[binary-encounter-Bethe (BEB) theory on Hartree-Fock orbitals with an ωB97M-V threshold] gaseous SnF4(thf), name: tetrafluoro(tetrahydrofuran)tin (remark: not checked against measurements): electron-impact ionisation rate coefficient for Maxwellian electrons at kT = 2 eV = 7.1e-17 m³/s, electron-impact ionisation rate coefficient for Maxwellian electrons at kT = 3 eV = 9.6e-16 m³/s, electron-impact ionisation rate coefficient for Maxwellian electrons at kT = 5 eV = 9.9e-15 m³/s, electron-impact ionisation rate coefficient for Maxwellian electrons at kT = 10 eV = 7.5e-14 m³/s
[binary-encounter-Bethe (BEB) theory on Hartree-Fock orbitals with an ωB97M-V threshold] gaseous SnH2(OMe2), name: (dimethyl ether)dihydridotin (remark: not checked against measurements): electron-impact ionisation rate coefficient for Maxwellian electrons at kT = 2 eV = 9.9e-16 m³/s, electron-impact ionisation rate coefficient for Maxwellian electrons at kT = 3 eV = 5.4e-15 m³/s, electron-impact ionisation rate coefficient for Maxwellian electrons at kT = 5 eV = 2.5e-14 m³/s, electron-impact ionisation rate coefficient for Maxwellian electrons at kT = 10 eV = 1e-13 m³/s
[binary-encounter-Bethe (BEB) theory on Hartree-Fock orbitals with an ωB97M-V threshold] gaseous CuCl(PH3), name: chloro(phosphine)copper (remark: not checked against measurements; Hartree-Fock's electronic state may differ from DFT's): electron-impact ionisation rate coefficient for Maxwellian electrons at kT = 2 eV = 4e-16 m³/s, electron-impact ionisation rate coefficient for Maxwellian electrons at kT = 3 eV = 2.8e-15 m³/s, electron-impact ionisation rate coefficient for Maxwellian electrons at kT = 5 eV = 1.6e-14 m³/s, electron-impact ionisation rate coefficient for Maxwellian electrons at kT = 10 eV = 7.5e-14 m³/s
[binary-encounter-Bethe (BEB) theory on Hartree-Fock orbitals with an ωB97M-V threshold] gaseous MoCl2(NH2), name: amidodichloromolybdenum (remark: not checked against measurements; Hartree-Fock's electronic state may differ from DFT's): electron-impact ionisation rate coefficient for Maxwellian electrons at kT = 2 eV = 3e-16 m³/s, electron-impact ionisation rate coefficient for Maxwellian electrons at kT = 3 eV = 2.6e-15 m³/s, electron-impact ionisation rate coefficient for Maxwellian electrons at kT = 5 eV = 1.7e-14 m³/s, electron-impact ionisation rate coefficient for Maxwellian electrons at kT = 10 eV = 9.2e-14 m³/s
[binary-encounter-Bethe (BEB) theory on Hartree-Fock orbitals with an ωB97M-V threshold] gaseous GaMe(CF3), name: methyl(trifluoromethyl)gallium (remark: not checked against measurements): electron-impact ionisation rate coefficient for Maxwellian electrons at kT = 2 eV = 2.7e-16 m³/s, electron-impact ionisation rate coefficient for Maxwellian electrons at kT = 3 eV = 1.7e-15 m³/s, electron-impact ionisation rate coefficient for Maxwellian electrons at kT = 5 eV = 1e-14 m³/s, electron-impact ionisation rate coefficient for Maxwellian electrons at kT = 10 eV = 5.5e-14 m³/s
[binary-encounter-Bethe (BEB) theory on Hartree-Fock orbitals with an ωB97M-V threshold] gaseous SiEt(NMe2), name: (dimethylamido)(ethyl)silicon (remark: not checked against measurements): electron-impact ionisation rate coefficient for Maxwellian electrons at kT = 2 eV = 8.5e-16 m³/s, electron-impact ionisation rate coefficient for Maxwellian electrons at kT = 3 eV = 5.1e-15 m³/s, electron-impact ionisation rate coefficient for Maxwellian electrons at kT = 5 eV = 2.7e-14 m³/s, electron-impact ionisation rate coefficient for Maxwellian electrons at kT = 10 eV = 1.3e-13 m³/s
[binary-encounter-Bethe (BEB) theory on Hartree-Fock orbitals with an ωB97M-V threshold] gaseous BMe2(O2CH), name: (formato)dimethylborane (remark: not checked against measurements): electron-impact ionisation rate coefficient for Maxwellian electrons at kT = 2 eV = 1.1e-16 m³/s, electron-impact ionisation rate coefficient for Maxwellian electrons at kT = 3 eV = 1.3e-15 m³/s, electron-impact ionisation rate coefficient for Maxwellian electrons at kT = 5 eV = 1.1e-14 m³/s, electron-impact ionisation rate coefficient for Maxwellian electrons at kT = 10 eV = 6.6e-14 m³/s
[binary-encounter-Bethe (BEB) theory on Hartree-Fock orbitals with an ωB97M-V threshold] gaseous Hf(NMe2)3, name: tris(dimethylamido)hafnium (remark: not checked against measurements; Hartree-Fock's electronic state may differ from DFT's): electron-impact ionisation rate coefficient for Maxwellian electrons at kT = 2 eV = 2.6e-15 m³/s, electron-impact ionisation rate coefficient for Maxwellian electrons at kT = 3 eV = 1.1e-14 m³/s, electron-impact ionisation rate coefficient for Maxwellian electrons at kT = 5 eV = 4.9e-14 m³/s, electron-impact ionisation rate coefficient for Maxwellian electrons at kT = 10 eV = 2.1e-13 m³/s
[binary-encounter-Bethe (BEB) theory on Hartree-Fock orbitals with an ωB97M-V threshold] gaseous Hf(vinyl)Cl3, name: trichloro(vinyl)hafnium (remark: not checked against measurements; Hartree-Fock's electronic state may differ from DFT's): electron-impact ionisation rate coefficient for Maxwellian electrons at kT = 2 eV = 2.6e-16 m³/s, electron-impact ionisation rate coefficient for Maxwellian electrons at kT = 3 eV = 2.6e-15 m³/s, electron-impact ionisation rate coefficient for Maxwellian electrons at kT = 5 eV = 2e-14 m³/s, electron-impact ionisation rate coefficient for Maxwellian electrons at kT = 10 eV = 1.1e-13 m³/s
[binary-encounter-Bethe (BEB) theory on Hartree-Fock orbitals with an ωB97M-V threshold] gaseous TeBr(NH2), name: amidobromotellurium (remark: not checked against measurements): electron-impact ionisation rate coefficient for Maxwellian electrons at kT = 2 eV = 6.5e-16 m³/s, electron-impact ionisation rate coefficient for Maxwellian electrons at kT = 3 eV = 4.2e-15 m³/s, electron-impact ionisation rate coefficient for Maxwellian electrons at kT = 5 eV = 2.3e-14 m³/s, electron-impact ionisation rate coefficient for Maxwellian electrons at kT = 10 eV = 9.8e-14 m³/s
[binary-encounter-Bethe (BEB) theory on Hartree-Fock orbitals with an ωB97M-V threshold] gaseous SrBr, name: strontium monobromide (remark: not checked against measurements): electron-impact ionisation rate coefficient for Maxwellian electrons at kT = 2 eV = 3.9e-15 m³/s, electron-impact ionisation rate coefficient for Maxwellian electrons at kT = 3 eV = 1.4e-14 m³/s, electron-impact ionisation rate coefficient for Maxwellian electrons at kT = 5 eV = 4.5e-14 m³/s, electron-impact ionisation rate coefficient for Maxwellian electrons at kT = 10 eV = 1.3e-13 m³/s
[binary-encounter-Bethe (BEB) theory on Hartree-Fock orbitals with an ωB97M-V threshold] gaseous TaEtCl3, name: trichloro(ethyl)tantalum (remark: not checked against measurements; Hartree-Fock's electronic state may differ from DFT's): electron-impact ionisation rate coefficient for Maxwellian electrons at kT = 2 eV = 5e-16 m³/s, electron-impact ionisation rate coefficient for Maxwellian electrons at kT = 3 eV = 3.6e-15 m³/s, electron-impact ionisation rate coefficient for Maxwellian electrons at kT = 5 eV = 2.4e-14 m³/s, electron-impact ionisation rate coefficient for Maxwellian electrons at kT = 10 eV = 1.3e-13 m³/s
[binary-encounter-Bethe (BEB) theory on Hartree-Fock orbitals with an ωB97M-V threshold] gaseous ZnMe2(NH3), name: amminedimethylzinc (remark: not checked against measurements): electron-impact ionisation rate coefficient for Maxwellian electrons at kT = 2 eV = 4.2e-16 m³/s, electron-impact ionisation rate coefficient for Maxwellian electrons at kT = 3 eV = 3e-15 m³/s, electron-impact ionisation rate coefficient for Maxwellian electrons at kT = 5 eV = 1.8e-14 m³/s, electron-impact ionisation rate coefficient for Maxwellian electrons at kT = 10 eV = 8.7e-14 m³/s
[binary-encounter-Bethe (BEB) theory on Hartree-Fock orbitals with an ωB97M-V threshold] gaseous Fe(CO)4(CNMe), name: tetracarbonyl(methyl isocyanide)iron (remark: not checked against measurements; its ionization threshold is unsure; Hartree-Fock's electronic state may differ from DFT's): electron-impact ionisation rate coefficient for Maxwellian electrons at kT = 2 eV = 6.2e-16 m³/s, electron-impact ionisation rate coefficient for Maxwellian electrons at kT = 3 eV = 3.4e-15 m³/s, electron-impact ionisation rate coefficient for Maxwellian electrons at kT = 5 eV = 1.9e-14 m³/s, electron-impact ionisation rate coefficient for Maxwellian electrons at kT = 10 eV = 1e-13 m³/s
[binary-encounter-Bethe (BEB) theory on Hartree-Fock orbitals with an ωB97M-V threshold] gaseous InH2(NHMe), name: dihydrido(methylamido)indium (remark: not checked against measurements): electron-impact ionisation rate coefficient for Maxwellian electrons at kT = 2 eV = 4.2e-16 m³/s, electron-impact ionisation rate coefficient for Maxwellian electrons at kT = 3 eV = 2.8e-15 m³/s, electron-impact ionisation rate coefficient for Maxwellian electrons at kT = 5 eV = 1.6e-14 m³/s, electron-impact ionisation rate coefficient for Maxwellian electrons at kT = 10 eV = 7.5e-14 m³/s
[binary-encounter-Bethe (BEB) theory on Hartree-Fock orbitals with an ωB97M-V threshold] gaseous N(OH), name: hydroxonitrogen (remark: not checked against measurements): electron-impact ionisation rate coefficient for Maxwellian electrons at kT = 2 eV = 3.5e-17 m³/s, electron-impact ionisation rate coefficient for Maxwellian electrons at kT = 3 eV = 3.3e-16 m³/s, electron-impact ionisation rate coefficient for Maxwellian electrons at kT = 5 eV = 2.6e-15 m³/s, electron-impact ionisation rate coefficient for Maxwellian electrons at kT = 10 eV = 1.7e-14 m³/s